formula  system  functional  remark  result
amorphous HfO2 surface bearing 6.7 OH groups per nm²  dimethylbis(methylcyclopentadienyl)hafnium adsorbed on a full inhibitor layer of acetic acid (bound by AcOH + OH* → C2H3O2* + H2O; 6.7 per nm²), 1.19 nm² supercell, gas pressure 10 Pa  transition-state theory on rev-vdW-DF2//r²SCAN+rVV10  not checked against measurements; one patch of a glass that a learned potential made; with estimated vibrations  log10 of the equilibrium fractional coverage by the intact molecule, ignoring reactions (250 °C) -8.3
amorphous Si3N4 with 4.3 NH2 and 4.3 NH per nm²  HfCl4 adsorbed on a full inhibitor layer of butanal (bound by butanal → C4H8O*; 0.9 per nm²), 1.16 nm² cell, gas at 10 Pa  transition-state theory on rev-vdW-DF2//r²SCAN+rVV10  not checked against measurements; one patch of a glass that a learned potential made; the slab has a lower form; with estimated vibrations  log10 of the equilibrium fractional coverage by the intact molecule, ignoring reactions (250 °C) 0.0
bare TiN(100)  Mo(C6H6)2 adsorbed on a full inhibitor layer of bis(dimethylamino)dimethylsilane (bound by SiMe2(NMe2)2 → SiC4H12N* + C2H6N*; 1.1 per nm²), less one molecule per cell,, 1.78 nm² cell, gas at 10 Pa  transition-state theory on r²SCAN+rVV10  not checked against measurements; a structure isn't fully relaxed; its electronic state is in doubt; with estimated vibrations  log10 of the equilibrium fractional coverage by the intact molecule, ignoring reactions (250 °C) -3.9
clean Mo(110)  MoOF4 adsorbed on a full inhibitor layer of acetylacetone (enol) (bound by Hacac → C5H7O2* + ½ H2; 3.3 per nm²), less one molecule per cell,, 1.54 nm² supercell, gas pressure 10 Pa  transition-state theory on optB88-vdW//r²SCAN+rVV10  not checked against measurements; its electronic state is in doubt; with estimated vibrations  log10 of the equilibrium fractional coverage by the intact molecule, ignoring reactions (400 °C) 0.0
amorphous Al2O3 with 7.2 OH per nm²  MoCl5 adsorbed on a full inhibitor layer of pivalic acid (bound by tBuCOOH + OH* → C5H9O2* + H2O; 3.6 per nm²), less one molecule per cell,, 1.11 nm² cell, gas at 10 Pa  transition-state theory on rev-vdW-DF2//r²SCAN+rVV10  not checked against measurements; one patch of a glass that a learned potential made; the slab has a lower form; with estimated vibrations  log10 of the equilibrium fractional coverage by the intact molecule, ignoring reactions (400 °C) -8.2
clean Ru(0001)  TiCl4 adsorbed on a full inhibitor layer of acetylacetone (enol) (bound by Hacac → C5H7O2* + ½ H2; 2.5 per nm²), 1.57 nm² supercell, gas pressure 10 Pa  transition-state theory on r²SCAN+rVV10  not checked against measurements; with estimated vibrations  log10 of the equilibrium fractional coverage by the intact molecule, ignoring reactions (250 °C) -5.3
amorphous SiO2 surface bearing 4.1 OH groups per nm²  bis(tert-butylimido)bis(dimethylamido)molybdenum adsorbed on a full inhibitor layer of bis(dimethylamino)dimethylsilane (bound by SiMe2(NMe2)2 + H* → SiC4H12N* + C2H7N; 2.1 per nm²), 1.45 nm² supercell, gas pressure 10 Pa  transition-state theory on r²SCAN+rVV10  not checked against measurements; one patch of a glass that a learned potential made; the slab has a lower form; with estimated vibrations  log10 of the equilibrium fractional coverage by the intact molecule, ignoring reactions (250 °C) -9.1
bare Cu(111)  bis(ethylcyclopentadienyl)ruthenium adsorbed on a full inhibitor layer of 3-hexyne (bound by hexyne → C6H9* + ½ H2; 2.7 per nm²), less one molecule per cell,, 1.48 nm² cell, gas at 10 Pa  transition-state theory on optB88-vdW//r²SCAN+rVV10  not checked against measurements; with estimated vibrations  log10 of the equilibrium fractional coverage by the intact molecule, ignoring reactions (250 °C) -3.7
clean W(110)  Mo(CO)6 adsorbed on a full inhibitor layer of butanal (bound by butanal → C4H7O* + ½ H2; 4.0 per nm²), less one molecule per cell,, 1.48 nm² supercell, gas pressure 10 Pa  transition-state theory on rev-vdW-DF2//r²SCAN+rVV10  not checked against measurements; with estimated vibrations  log10 of the equilibrium fractional coverage by the intact molecule, ignoring reactions (250 °C) -9.7
amorphous TiO2 surface bearing 4.1 OH groups per nm²  bis(ethylcyclopentadienyl)ruthenium adsorbed on a full inhibitor layer of butylphosphonic acid (bound by BuPO3H2 + OH* → PC4H10O3* + H2O; 3.4 per nm²), 1.46 nm² supercell, gas pressure 10 Pa  transition-state theory on r²SCAN+rVV10  not checked against measurements; one patch of a glass that a learned potential made; with estimated vibrations  log10 of the equilibrium fractional coverage by the intact molecule, ignoring reactions (250 °C) -6.6
bare C54 TiSi2(001) surface  tetrakis(dimethylamido)hafnium adsorbed on a full inhibitor layer of butanal (bound by butanal → C4H7O* + H*; 3.8 per nm²), 1.57 nm² supercell, gas pressure 10 Pa  transition-state theory on rev-vdW-DF2//r²SCAN+rVV10  not checked against measurements; the inhibitors move aside, over an unknown barrier; the slab has a lower form; with estimated vibrations  log10 of the equilibrium fractional coverage by the intact molecule, ignoring reactions (250 °C) -7.6